Relaxed structures from a DFT study of Zn on Al's site near the interface of amorphous Al2O3 on amorphous In3GaZn2O8

They can include metastable forms and reference structures, such as a clean host or a free molecule. Learned potentials proposed many of the starting structures, and made any amorphous part.

A periodic cell (Al51Ga10In30O158Zn21, charge +1), relaxed in HSE06:
270
Lattice="11 0 0 0 11 0 0 0 26.1985" pbc="T T T"
O 7.526 9.471 0.241
O 0.312 10.067 0.205
In 8.235 3.53 0.373
O 5.518 7.176 0.609
In 2.561 3.729 0.656
Zn 6.914 0.233 0.783
Zn 3.585 0.338 0.773
O 9.245 5.163 1.011
Ga 5.715 5.287 1.031
In 9.382 9.121 1.047
O 5.966 3.192 1.127
In 3.457 7.457 1.101
O 1.309 7.721 1.146
O 3.846 5.204 1.419
In 0.086 6.03 1.384
Zn 0.033 2.417 1.605
O 9.163 2.269 1.703
O 3.252 9.662 1.741
O 3.263 2.025 1.938
Zn 1.318 9.741 1.945
O 1.055 3.938 2.3
O 5.821 0.134 2.406
O 9.458 7.503 2.352
O 0.828 0.809 2.589
O 8.836 10.527 2.554
O 6.53 5.642 2.719
Zn 8.464 5.742 2.694
In 5.33 2.131 2.752
O 3.936 7.228 3.157
Zn 4.057 5.106 3.416
Ga 10.287 0.108 3.505
Ga 2.294 1.565 3.512
Zn 8.837 2.733 3.521
O 0.546 6.488 3.596
In 4.229 9.444 3.573
O 0.214 9.452 3.61
O 7.141 1.971 3.937
O 9.419 4.505 4.01
Ga 10.192 7.741 4.053
In 7.207 10.724 4.096
O 4.676 3.453 4.191
O 6.105 8.944 4.184
O 3.424 0.312 4.285
In 0.603 4.418 4.314
Zn 2.302 7.067 4.252
In 6.351 6.891 4.475
O 10.043 1.522 4.628
O 2.613 5.237 4.837
O 8.486 7.135 4.901
O 1.712 2.546 4.993
O 2.903 8.66 5.191
Zn 1.166 9.49 5.332
O 8.771 10.221 5.517
In 6.235 2.838 5.617
O 6.8 4.956 5.625
O 6.205 0.533 5.911
O 10.785 8.126 5.853
Zn 4.179 0.509 6.038
In 8.889 4.998 6.019
O 5.142 6.937 6.188
In 3.008 3.902 6.288
O 0.045 4.824 6.307
In 9.136 1.092 6.445
Zn 1.145 1.56 6.681
O 4.387 2.378 6.659
O 8.111 2.955 6.729
In 8.774 8.414 6.662
O 1.332 10.627 6.834
Zn 0.289 6.591 7.017
In 3.861 8.224 7.054
Zn 5.802 5.467 7.223
O 9.27 6.496 7.551
O 4.267 10.239 7.568
O 1.746 7.754 7.845
O 10.603 1.511 7.893
O 1.97 2.924 7.896
O 7.127 8.757 7.857
In 6.341 10.751 7.877
O 4.1 4.749 8.014
O 8.202 0.546 8.231
Ga 0.992 9.488 8.196
In 3.956 2.522 8.745
In 7.704 2.835 8.841
O 10.225 9.28 8.81
O 6.757 4.888 8.864
O 5.915 1.736 8.951
O 4.395 7.956 9.148
In 0.256 3.085 9.194
Zn 8.605 5.676 9.183
O 9.387 3.93 9.422
In 9.561 0.167 9.69
In 6.549 8.126 9.731
O 3.222 0.952 9.845
Zn 2.23 7.52 9.771
In 3.92 10.021 9.836
In 4.793 5.286 9.938
O 1.796 9.639 9.869
O 6.023 10.147 10.106
O 8.507 7.307 10.332
Ga 10.147 8.203 10.397
O 10.855 1.433 10.65
O 4.347 3.404 10.647
O 0.483 7.003 10.646
Zn 1.57 0.53 10.726
O 8.06 1.535 10.704
O 1.403 3.901 10.738
Zn 6.112 1.127 10.807
O 3.195 6.388 11.017
O 6.055 6.495 11.082
O 9.903 9.636 11.546
Ga 2.857 3.093 11.666
In 1.413 5.618 11.945
O 3.819 9.463 12.031
Zn 7.889 6.722 12.133
In 9.214 2.112 12.216
O 2.229 1.496 12.33
In 4.552 7.409 12.292
O 5.525 1.052 12.61
O 9.789 4.073 12.722
O 8.465 4.709 12.688
O 6.326 8.374 12.804
Zn 5.589 10.177 12.911
O 2.819 4.373 12.969
Ga 9.993 9.103 13.326
O 10.317 1.015 13.508
O 8.824 7.666 13.526
Ga 1.099 1.418 13.73
In 2.565 9.34 13.691
O 0.672 8.403 13.777
O 0.514 5.706 13.858
O 3.473 7.425 14.001
Ga 6.029 1.959 14.098
O 7.921 2.156 14.112
O 5.673 3.753 14.139
Al 10.732 4.241 14.327
Zn 7.56 4.23 14.407
Zn 3.926 4.459 14.447
O 1.631 10.939 14.593
O 0.865 2.956 14.706
In 7.207 8.369 14.703
O 6.408 10.319 14.739
Al 0.681 7.062 14.938
O 9.459 9.882 14.949
In 9.236 0.978 15.357
O 9.485 4.446 15.524
O 7.322 5.886 15.477
O 3.137 9.294 15.756
O 5.371 1.555 15.866
Al 3.674 7.571 15.88
O 4.112 5.744 15.975
O 10.246 7.235 15.971
O 5.623 7.696 16.039
O 1.941 6.768 16.086
Al 8.924 6.075 16.238
Al 6.181 0.021 16.311
O 3.061 3.5 16.25
Al 1.95 10.486 16.321
Al 9.825 8.932 16.42
Al 5.802 5.885 16.497
Al 1.25 2.655 16.551
O 10.438 2.064 16.731
Al 2.425 5.159 16.727
O 8.144 8.357 16.738
O 7.85 0.385 16.838
O 2.094 1.148 16.856
Al 4.612 2.834 16.909
O 0.363 9.723 16.942
O 0.715 4.336 17.03
O 5.787 4.166 17.217
Al 9.777 3.648 17.326
O 5.526 9.85 17.452
Al 6.55 8.275 17.569
O 8.062 2.907 17.809
O 8.884 5.23 17.793
O 3.818 7.739 17.888
O 6.583 6.413 18.068
Al 7.25 4.442 18.209
O 2.627 10.276 18.195
Al 7.926 1.262 18.375
O 4.251 2.021 18.41
Al 4.098 9.386 18.366
O 2.56 5.315 18.471
Al 2.576 1.157 18.697
Al 0.857 9.648 18.687
O 1.463 2.596 18.762
Al 2.695 6.967 18.998
O 10.245 3.524 19.144
Al 1.098 4.393 19.09
O 6.487 0.649 19.188
O 1.332 8.035 19.184
O 10.147 9.126 19.238
O 6.817 8.566 19.306
O 9.347 0.909 19.361
O 0.055 5.804 19.443
O 0.812 0.237 19.538
Al 10.906 1.878 19.498
Al 7.2 6.835 19.773
O 7.459 4.756 19.945
Al 9.431 5.082 19.893
Al 10.654 7.476 19.923
Al 5.08 1.58 19.963
O 8.917 6.85 20.067
O 4.512 9.39 20.153
Al 6.362 10.031 20.32
Al 9.465 10.377 20.254
O 3.361 0.925 20.374
O 3.42 6.805 20.583
O 1.822 4.338 20.904
O 5.914 6.435 20.939
O 5.876 2.872 20.977
O 7.964 10.252 21.076
O 0.442 1.929 21.243
Al 4.803 7.808 21.334
O 5.551 0.407 21.387
Al 6.108 4.669 21.358
Al 0.94 0.221 21.452
O 2.073 9.868 21.544
Al 3.781 10.536 21.474
O 9.823 4.667 21.594
O 0.135 7.476 21.629
Al 2.918 5.521 21.669
O 10.408 10.417 21.716
O 6.138 8.851 21.982
Al 1.341 3.123 22.086
O 4.331 4.598 22.236
Al 6.484 1.721 22.305
Al 1.68 8.185 22.398
Al 0.075 5.783 22.502
O 3.586 8.295 22.603
O 8.144 2.318 22.682
Al 7.536 9.617 22.664
O 1.845 6.325 22.809
O 7.159 4.868 22.852
O 2.724 2.431 23.01
Al 8.811 4.135 22.959
O 0.596 4.064 23.328
O 3.953 10.946 23.284
O 0.979 0.444 23.421
Al 10.425 10.018 23.416
Al 4.106 3.406 23.523
O 8.953 8.922 23.463
O 7.003 0.112 23.569
O 5.553 2.399 23.691
O 9.766 5.904 23.735
Al 2.614 0.87 23.875
O 0.722 8.838 23.861
O 4.974 6.462 24.089
Al 8.514 1.525 24.247
Al 6.516 5.78 24.241
Al 4.098 7.919 24.227
Al 5.38 10.816 24.334
Al 9.206 7.395 24.4
O 9.799 0.333 24.551
O 9.317 3.372 24.592
O 7.514 7.136 24.838
O 5.335 9.117 24.818
Al 0.049 3.83 24.961
Al 0.496 0.599 25.345
O 3.973 3.381 25.304
O 2.772 8.043 25.356
O 2.313 0.598 25.548
O 7.43 1.799 25.64
Al 5.652 2.576 25.586
O 6.566 4.639 25.592
Al 0.979 8.414 25.619
O 5.155 0.763 25.825
O 10.229 7.774 25.777
Al 6.494 8.219 25.816
O 0.425 2.313 25.851
O 0.996 4.912 25.986

A periodic cell (Al103Ga20In60O316Zn41, charge +1), relaxed in HSE06:
540
Lattice="11 11 0 -11 11 0 0 0 26.1985" pbc="T T T"
O -3.467 9.461 0.25
O 7.536 9.479 0.237
O 0.328 10.072 0.21
O 0.321 21.054 0.203
In -2.748 3.529 0.384
In -2.768 14.528 0.39
In 2.582 3.749 0.648
O -5.474 7.169 0.613
O 5.528 7.198 0.611
In 2.574 14.739 0.668
Zn -4.075 11.227 0.786
Zn 6.925 11.235 0.803
Zn -7.402 11.329 0.768
Zn 3.592 11.35 0.778
O -1.742 5.169 1.014
O -1.756 16.164 1.025
Ga -5.264 16.314 1.032
Ga -5.267 5.285 1.05
In 3.463 7.476 1.1
O 1.312 7.722 1.142
In -1.615 9.103 1.073
O -5.01 14.188 1.122
O 5.981 14.201 1.143
In 3.462 18.45 1.099
O 1.311 18.706 1.142
In -1.618 20.1 1.06
O 3.867 5.225 1.406
In 0.111 6.016 1.405
O 3.861 16.208 1.431
In 0.094 17.01 1.413
Zn 0.052 2.432 1.607
Zn 0.051 13.405 1.617
O -1.818 2.266 1.71
O -7.734 9.659 1.741
O 3.264 9.678 1.75
O -1.822 13.264 1.702
Zn -9.67 9.709 1.944
O -7.703 13.031 1.908
O 3.283 13.035 1.946
Zn 1.329 9.737 1.955
O 1.056 3.981 2.269
O 1.053 14.952 2.299
O -1.526 7.495 2.389
O -5.149 11.133 2.414
O 5.845 11.136 2.428
O -1.541 18.496 2.381
O -2.135 10.511 2.572
O 8.843 10.507 2.562
O -10.145 11.801 2.553
O 0.859 11.802 2.601
O -4.452 5.657 2.737
Zn -2.516 5.731 2.708
O -4.474 16.664 2.739
Zn -2.536 16.734 2.715
In -5.64 13.131 2.759
In 5.348 13.135 2.773
O -7.086 7.242 3.158
O 3.937 7.258 3.152
Zn 4.114 5.15 3.404
Zn 4.086 16.143 3.437
Zn -2.142 2.719 3.536
Ga -0.682 11.09 3.526
Ga 10.316 11.103 3.47
Ga -8.664 12.54 3.461
Ga 2.329 12.557 3.522
Zn -2.13 13.723 3.527
O 0.578 6.503 3.61
In -6.75 9.432 3.575
O 0.251 9.444 3.642
In 4.251 9.451 3.582
O 0.553 17.489 3.611
O 0.232 20.448 3.618
O -3.834 12.963 3.937
O -1.555 4.495 4.018
O 7.151 12.97 3.958
O -1.568 15.503 4.023
Ga -0.784 7.739 4.094
In -3.754 10.701 4.121
In 7.234 10.721 4.138
Ga -0.808 18.739 4.086
O -4.868 8.926 4.168
O 6.122 8.948 4.21
O -6.275 14.49 4.174
O 4.712 14.487 4.197
In 0.645 4.436 4.306
Zn 2.329 7.089 4.282
O -7.52 11.322 4.274
O 3.492 11.335 4.304
In 0.628 15.418 4.328
Zn 2.299 18.085 4.278
In -4.584 6.892 4.531
In 6.391 6.904 4.542
O -0.97 1.479 4.606
O -0.945 12.511 4.62
O 2.667 5.256 4.825
O 1.76 2.577 4.876
O 2.636 16.255 4.857
O -2.464 7.141 4.963
O 1.754 13.561 4.979
O -2.492 18.142 4.957
O -8.087 8.684 5.211
O 2.942 8.678 5.224
Zn 1.193 9.487 5.382
Zn 1.165 20.495 5.364
O -2.173 10.189 5.543
O 8.763 10.195 5.589
In -4.69 13.862 5.611
In 6.256 13.87 5.632
O -4.151 4.988 5.652
O -4.168 15.979 5.665
O -0.172 8.114 5.894
O -4.702 11.484 5.937
O -0.2 19.116 5.871
In -2.054 4.973 6.044
Zn -6.719 11.511 6.019
O 6.288 11.539 5.983
In -2.075 15.997 6.044
Zn 4.262 11.505 6.064
In 3.109 3.871 6.207
O -5.827 6.947 6.226
O 0.098 4.859 6.285
O 5.17 6.949 6.254
In 3.048 14.927 6.311
O 0.073 15.834 6.312
Zn 1.129 1.601 6.507
In -1.825 12.066 6.46
In 9.126 12.074 6.464
O -6.496 13.385 6.601
Zn 1.208 12.576 6.656
O 4.426 13.39 6.659
O -2.851 13.946 6.732
O -2.927 2.954 6.761
In -2.157 8.399 6.751
O -9.839 10.666 6.849
In -2.182 19.414 6.763
O 1.332 10.624 6.885
Zn 0.324 17.588 7.04
Zn 0.355 6.583 7.054
In -7.124 8.237 7.076
In 3.889 8.253 7.106
Zn -5.139 5.482 7.272
Zn -5.176 16.462 7.281
O -0.425 2.022 7.507
O -1.673 6.431 7.616
O -6.709 10.264 7.565
O 4.326 10.265 7.607
O -1.696 17.471 7.6
O 2.108 2.815 7.744
O -0.349 12.663 7.75
O 1.748 18.769 7.842
O 1.787 7.756 7.881
O -3.813 8.742 7.937
In -4.602 10.743 7.932
O 2.032 13.941 7.901
O 7.159 8.769 7.957
In 6.419 10.771 7.964
O 4.158 15.752 8.042
O 4.142 4.709 8.063
Ga 0.985 9.474 8.241
Ga 0.934 20.492 8.206
O -2.706 11.529 8.295
O 8.329 11.567 8.367
In -7.014 13.534 8.692
In 3.985 13.51 8.745
O -0.788 9.198 8.826
In -3.246 13.782 8.845
O -0.812 20.235 8.829
O -4.191 4.83 8.9
O -5.053 12.718 8.87
In 7.768 13.776 8.865
O -4.218 15.849 8.9
O 5.941 12.717 8.991
In 0.374 3.024 9.098
Zn -2.361 5.593 9.229
O -6.613 7.981 9.163
O 4.392 8.015 9.22
In 0.254 14.041 9.177
Zn -2.399 16.634 9.213
O -1.611 14.892 9.508
O -1.569 3.842 9.707
Zn 2.262 7.475 9.816
In -4.42 8.139 9.829
In 6.528 8.141 9.826
O -9.16 9.645 9.818
In -7.036 10.044 9.819
Zn 2.271 18.535 9.764
O 1.79 9.628 9.906
In 3.926 10.062 9.872
In -1.612 10.994 9.917
O 3.185 11.976 9.861
In 4.828 5.19 10.023
O -7.649 12.014 9.959
In 4.822 16.254 9.983
O -4.945 10.157 10.125
In 9.37 11.085 10.084
O 6.051 10.188 10.193
O -0.05 1.319 10.323
O 1.817 3.778 10.386
O -2.49 7.201 10.389
Ga -0.84 8.059 10.376
O -2.504 18.263 10.364
Ga -0.86 19.132 10.36
O 0.517 6.892 10.63
O -0.228 12.355 10.595
O 0.51 17.991 10.642
Zn -9.398 11.465 10.659
Zn 1.509 11.499 10.703
O -6.39 14.246 10.701
O 4.367 14.364 10.67
O 1.39 14.847 10.735
Zn -5.104 12.472 10.835
O -3.06 12.521 10.777
Zn 6.096 12.254 10.898
O 8.05 12.621 10.857
O 3.223 6.304 11.035
O 3.196 17.368 11.019
O -4.99 6.52 11.103
O 6.052 6.468 11.14
O -1.152 9.521 11.52
O -1.153 20.569 11.546
Ga -8.007 13.857 11.588
Ga 2.848 14.028 11.646
In 1.402 5.327 11.85
In -1.77 2.941 11.882
In 1.426 16.585 11.926
O -7.263 9.502 12.005
O 3.778 9.484 12.043
Zn -3.121 6.41 12.143
Zn -3.128 17.654 12.149
In -1.844 13.174 12.201
In 4.499 7.406 12.305
In -6.487 7.475 12.281
O -8.857 12.375 12.307
O 2.177 12.451 12.315
O -0.137 3.957 12.431
O -3.026 4.541 12.603
O -5.619 12.153 12.648
O -4.747 8.515 12.742
O 5.44 12.13 12.677
O -1.228 15.107 12.723
O -2.571 15.701 12.7
O 6.261 8.424 12.777
Zn -5.468 10.285 12.82
O 2.913 4.18 12.856
Zn 5.535 10.232 12.9
O 2.804 15.313 12.953
O -0.943 1.4 13.328
Ga -1.059 8.978 13.304
Ga -1.064 20.067 13.336
O -2.275 7.576 13.5
O -0.729 12.065 13.477
O -2.249 18.658 13.541
Ga 0.88 1.455 13.605
In -8.523 9.42 13.65
In 2.525 9.365 13.697
Ga 1.054 12.422 13.718
O 0.625 19.389 13.732
O 0.641 8.407 13.784
O 0.526 16.701 13.85
O 0.842 5.691 13.973
O 3.448 7.471 14.033
O 3.409 18.467 13.976
Ga -5.011 12.975 14.147
O -3.117 13.176 14.118
Al -0.036 4.209 14.154
Ga 5.931 13.022 14.175
O -5.349 14.774 14.225
O 5.695 14.86 14.198
Al -3.456 4.203 14.279
Al -0.278 15.252 14.327
Zn 3.85 4.41 14.431
Zn -3.464 15.232 14.442
Zn 3.912 15.518 14.407
O -9.611 10.953 14.549
O 7.728 13.402 14.454
In -3.834 8.489 14.615
O 1.571 10.952 14.607
In 7.124 8.389 14.68
O -4.621 10.43 14.702
O 6.369 10.351 14.728
O 0.849 13.962 14.699
O 0.965 2.893 14.75
O -1.581 9.866 14.871
O 9.452 9.965 14.892
Al 0.663 18.073 14.917
O -1.549 4.47 15.036
Al 0.746 7.076 14.961
In 9.171 12.097 15.236
In -1.792 11.974 15.324
O -3.711 5.68 15.358
O -1.527 15.475 15.518
O -3.704 16.898 15.489
O -7.94 9.34 15.706
Al -7.364 7.6 15.835
O 3.114 9.328 15.771
O -0.784 7.219 15.885
Al 3.651 7.598 15.9
O 5.27 12.549 15.898
O -5.653 12.58 15.916
O 4.08 16.76 15.949
O -0.786 18.279 15.935
O 4.07 5.754 15.951
Al -2.02 5.939 15.958
O -5.364 7.67 15.951
O 5.591 7.706 16.041
O 1.911 17.782 16.079
O 1.927 6.849 16.213
Al -2.096 17.106 16.227
O 3.04 3.521 16.29
Al -1.209 8.91 16.347
Al -9.152 10.522 16.262
Al 1.909 10.497 16.327
Al -4.832 11.047 16.313
Al 6.161 11.041 16.308
O 3.028 14.509 16.255
Al -5.205 5.853 16.418
Al -1.22 19.992 16.365
Al 1.241 2.645 16.515
Al 5.762 5.889 16.489
Al 1.227 13.661 16.537
O -0.593 2.069 16.698
Al 2.394 5.181 16.73
O -2.907 8.447 16.651
O 8.111 8.401 16.704
O -0.591 13.075 16.708
Al 2.402 16.17 16.712
O -3.157 11.405 16.826
O 7.839 11.397 16.804
O 0.315 9.714 16.932
O -8.924 12.145 16.867
O 2.061 12.154 16.876
Al 4.565 13.847 16.937
Al -6.413 13.861 16.938
O 0.314 20.741 16.945
O 0.665 4.319 17.043
O 0.692 15.339 17.032
O -5.247 15.194 17.249
O 5.762 15.16 17.211
Al -1.241 14.661 17.315
Al -1.203 3.582 17.41
O -5.499 9.836 17.403
O -2.103 5.156 17.54
Al -4.457 8.268 17.499
O 5.509 9.864 17.451
Al 6.532 8.29 17.564
O -7.194 7.75 17.84
O -2.96 13.927 17.801
O 8.063 13.885 17.84
O -2.126 16.25 17.784
O 3.835 7.75 17.912
O -4.379 6.402 17.976
Al -3.723 4.449 18.125
O -4.424 17.432 18.062
O -8.397 10.272 18.2
O 2.595 10.275 18.209
Al -3.763 15.468 18.202
Al -6.919 9.395 18.337
Al 4.083 9.405 18.369
Al 7.923 12.234 18.357
Al -3.085 12.277 18.362
O -6.775 13.033 18.433
O 4.219 13.033 18.439
O 2.543 5.313 18.479
O 2.546 16.321 18.456
Al 0.825 9.642 18.683
Al -8.44 12.148 18.699
Al 2.548 12.159 18.714
Al 0.845 20.646 18.679
O 1.439 2.586 18.797
O 1.442 13.601 18.781
Al 2.687 6.971 18.989
Al 2.692 17.975 18.967
Al 1.099 4.385 19.102
O -0.779 14.529 19.139
Al 1.085 15.398 19.08
O -0.781 3.512 19.196
O 1.314 8.027 19.179
O -4.53 11.643 19.161
O 6.477 11.643 19.187
O 1.324 19.03 19.169
O -4.2 8.548 19.251
O 6.815 8.579 19.303
O -0.86 9.123 19.266
O -0.855 20.122 19.259
O -1.673 11.924 19.364
O 9.341 11.898 19.364
O 0.043 16.803 19.442
Al -0.101 1.863 19.538
O 0.035 5.779 19.456
O 0.784 11.237 19.546
Al -0.113 12.89 19.509
O -10.2 11.226 19.56
Al -3.799 6.821 19.702
Al -3.808 17.848 19.768
O -3.504 4.769 19.874
Al -0.351 7.466 19.917
O -3.55 15.762 19.942
Al -1.581 16.085 19.891
Al -0.351 18.475 19.92
Al -1.571 5.066 19.959
O -2.086 6.835 20.03
Al -5.93 12.575 19.966
Al 5.074 12.582 19.969
O -6.49 9.382 20.128
O -2.092 17.852 20.072
O 4.507 9.402 20.158
Al -4.642 10.016 20.281
Al 6.359 10.041 20.32
Al -1.535 10.391 20.255
Al 9.466 10.373 20.266
O -7.651 11.915 20.385
O 3.346 11.923 20.393
O 3.409 6.812 20.583
O 3.42 17.803 20.553
O 1.822 4.338 20.917
O -5.084 6.42 20.878
O 5.907 6.439 20.937
O 1.817 15.342 20.899
O -3.046 10.236 21.05
O -5.122 13.862 20.984
O 5.893 13.881 20.969
O 7.96 10.26 21.084
O 0.439 1.919 21.275
Al -6.194 7.797 21.298
Al 4.799 7.815 21.327
O 0.433 12.936 21.252
Al 6.113 15.673 21.335
O -5.448 11.391 21.371
O 5.55 11.419 21.395
Al -4.89 15.667 21.354
O 2.056 9.866 21.547
Al -7.215 10.522 21.466
Al 3.769 10.531 21.484
Al -10.055 11.206 21.462
Al 0.93 11.226 21.462
O -1.179 4.662 21.637
O 0.128 7.462 21.63
O -8.924 9.851 21.552
O -1.181 15.667 21.592
Al 2.919 16.523 21.648
O 0.136 18.469 21.626
Al 2.919 5.525 21.673
O -0.61 10.439 21.732
O 10.407 10.416 21.73
O -4.859 8.825 21.953
O 6.136 8.856 21.983
Al 1.351 3.118 22.097
Al 1.342 14.13 22.086
O 4.331 4.596 22.237
O 4.336 15.604 22.218
Al -4.509 12.7 22.308
Al 6.485 12.731 22.305
Al 1.673 8.189 22.397
Al 1.682 19.175 22.395
Al 0.084 5.784 22.529
Al 0.075 16.781 22.496
O -7.401 8.271 22.589
O 3.586 8.311 22.599
Al -3.473 9.607 22.64
Al 7.535 9.619 22.667
O -2.852 13.319 22.686
O 8.144 13.322 22.698
O -3.841 4.876 22.838
O 1.852 6.335 22.818
O 1.85 17.319 22.799
O -3.845 15.871 22.854
Al -2.197 4.125 22.986
O -8.269 13.419 23.017
O 2.729 13.451 23.015
Al -2.189 15.145 22.962
O 0.614 4.068 23.337
O -7.042 10.93 23.28
O 3.954 10.956 23.29
O 0.592 15.068 23.329
Al -0.59 10.016 23.424
O -10.014 11.423 23.432
O 0.99 11.454 23.425
Al -0.569 21.015 23.427
O -2.06 8.919 23.459
O -4.009 11.098 23.545
Al -6.884 14.398 23.52
Al 4.114 14.428 23.525
O -2.047 19.926 23.466
O 7.009 11.119 23.577
O -5.441 13.389 23.691
O 5.556 13.411 23.692
O -1.239 16.905 23.729
O -1.222 5.91 23.759
O 0.711 8.84 23.861
Al -8.379 11.856 23.876
Al 2.62 11.891 23.879
O 0.72 19.82 23.861
O -6.031 6.437 24.099
O 4.971 6.474 24.089
Al -4.482 5.771 24.244
Al -6.898 7.902 24.218
Al 4.099 7.934 24.224
Al -4.486 16.79 24.241
Al -5.615 10.801 24.329
Al 5.382 10.833 24.341
Al 8.507 12.507 24.256
Al -2.455 12.555 24.255
Al -1.797 7.401 24.409
Al -1.794 18.398 24.399
O -1.674 3.374 24.605
O -1.195 11.336 24.556
O 9.804 11.331 24.561
O -1.679 14.375 24.595
O -3.487 7.128 24.841
O -5.658 9.101 24.81
O 5.338 9.132 24.816
O -3.488 18.15 24.829
Al 0.06 3.832 24.967
Al 0.057 14.829 24.967
Al 0.507 11.598 25.349
O -7.01 14.379 25.301
O 3.983 14.395 25.309
Al 0.506 0.594 25.357
O 2.774 8.064 25.355
O 2.777 19.035 25.352
O -8.676 11.593 25.549
O -4.425 4.625 25.59
Al 0.977 8.423 25.623
O 2.324 11.616 25.552
O -3.56 12.796 25.635
Al -5.341 13.56 25.586
Al 5.664 13.594 25.595
O -4.418 15.665 25.601
Al 0.979 19.4 25.619
O 7.437 12.801 25.652
O -0.779 7.793 25.785
Al -4.501 8.213 25.821
Al 6.5 8.234 25.81
O -5.832 11.748 25.82
O 5.163 11.777 25.832
O -0.776 18.769 25.781
O 0.436 2.313 25.852
O 0.424 13.312 25.856
O 1.013 4.923 25.973
O 1.004 15.913 25.99
